| compound | symmetry | method | result |
|---|---|---|---|
| TlHgSbCl6 | P-31c | r2SCAN+rVV10 | field gradient Vzz (Cl) -10.1 ×10²¹ V/m²; field gradient's asymmetry (Cl) 0.45; quadrupole coupling size (Cl) 20.0 MHz; highest NQR line (Cl) 10.3 MHz |
| Np3InRb3S8 | R-3m | r2SCAN+rVV10 | field gradient Vzz (Rb) -6.32 ×10²¹ V/m²; field gradient's asymmetry (Rb) 0.51; quadrupole coupling size (Rb) 20.4 MHz; highest NQR line (Rb) 10.6 MHz; field gradient Vzz (In) 0.18 ×10²¹ V/m²; field gradient's asymmetry (In) 0.00 |
| In2Ni4Y2Ca | C2/m | r2SCAN | field gradient Vzz (In) 17.9 ×10²¹ V/m²; field gradient's asymmetry (In) 0.05; quadrupole coupling size (In) 334 MHz; highest NQR line (In) 55.7 MHz |
| CaPd3Sn2 | P6/mmm | r2SCAN | field gradient Vzz (Ca) 1.26 ×10²¹ V/m²; field gradient's asymmetry (Ca) 0.00; quadrupole coupling size (Ca) 1.24 MHz; highest NQR line (Ca) 0.265 MHz; field gradient Vzz (Pd) -3.47 ×10²¹ V/m²; field gradient's asymmetry (Pd) 0.69 |
| ZnSrSbBr | R-3m | r2SCAN+rVV10 | field gradient Vzz (Sr) 1.25 ×10²¹ V/m²; field gradient's asymmetry (Sr) 0.00; quadrupole coupling size (Sr) 9.19 MHz; highest NQR line (Sr) 1.53 MHz; field gradient Vzz (Zn) 1.03 ×10²¹ V/m²; field gradient's asymmetry (Zn) 0.00 |
| Rb5IBr4 | Immm | r2SCAN+rVV10 | field gradient Vzz (I) 2.68 ×10²¹ V/m²; field gradient's asymmetry (I) 0.44; quadrupole coupling size (I) 44.6 MHz; highest NQR line (I) 12.9 MHz |
| Ca4CoO6 | R-3c | r2SCAN+U | field gradient Vzz (Co) 13.8 ×10²¹ V/m²; field gradient's asymmetry (Co) 0.75; quadrupole coupling size (Co) 140 MHz; highest NQR line (Co) 28.3 MHz; field gradient Vzz (O) 10.1 ×10²¹ V/m²; field gradient's asymmetry (O) 0.31 |
| Ca3SrBa2 | Cmmm | r2SCAN | field gradient Vzz (Ba) -2.97 ×10²¹ V/m²; field gradient's asymmetry (Ba) 0.04; quadrupole coupling size (Ba) 17.0 MHz; highest NQR line (Ba) 8.49 MHz; field gradient Vzz (Sr) -1.21 ×10²¹ V/m²; field gradient's asymmetry (Sr) 0.75 |
| NbV5Rh2 | P-4m2 | r2SCAN | field gradient Vzz (Nb) 13.3 ×10²¹ V/m²; field gradient's asymmetry (Nb) 0.00; quadrupole coupling size (Nb) 103 MHz; highest NQR line (Nb) 17.1 MHz; field gradient Vzz (Rh) -0.32 ×10²¹ V/m²; field gradient's asymmetry (Rh) 0.58 |
| VTi2Sb | P42/mmc | r2SCAN | field gradient Vzz (Ti) 0.41 ×10²¹ V/m²; field gradient's asymmetry (Ti) 0.60; quadrupole coupling size (Ti) 2.42 MHz; highest NQR line (Ti) 0.499 MHz; field gradient Vzz (V) -1.84 ×10²¹ V/m²; field gradient's asymmetry (V) 0.00 |
| kröhnkite-type Na2Fe(SO4)2·2H2O | - | r2SCAN+U | field gradient Vzz (S) -1.33 ×10²¹ V/m²; field gradient's asymmetry (S) 0.43; quadrupole coupling size (S) 2.23 MHz; highest NQR line (S) 1.15 MHz |
| Pb5SeS4 | C2/m | r2SCAN+rVV10 | field gradient Vzz (Se) -1.67 ×10²¹ V/m²; field gradient's asymmetry (Se) 0.72 |
| Pd2CoSc5 | Pbam | r2SCAN | field gradient Vzz (Co) -3.13 ×10²¹ V/m²; field gradient's asymmetry (Co) 0.91; quadrupole coupling size (Co) 31.8 MHz; highest NQR line (Co) 6.22 MHz; field gradient Vzz (Pd) 4.71 ×10²¹ V/m²; field gradient's asymmetry (Pd) 0.71 |
| In2CuBa3 | C2/c | r2SCAN | field gradient Vzz (Cu) -5.84 ×10²¹ V/m²; field gradient's asymmetry (Cu) 0.23; quadrupole coupling size (Cu) 31.1 MHz; highest NQR line (Cu) 15.7 MHz; field gradient Vzz (In) -6.69 ×10²¹ V/m²; field gradient's asymmetry (In) 0.96 |
| TbPO4 | P21/c | r2SCAN | field gradient Vzz (P) -1.07 ×10²¹ V/m²; field gradient's asymmetry (P) 0.43 |
| Ni14WNb | P4/mmm | r2SCAN | field gradient Vzz (Nb) -0.69 ×10²¹ V/m²; field gradient's asymmetry (Nb) 0.00; quadrupole coupling size (Nb) 5.32 MHz; highest NQR line (Nb) 0.887 MHz; field gradient Vzz (W) 0.54 ×10²¹ V/m²; field gradient's asymmetry (W) 0.00 |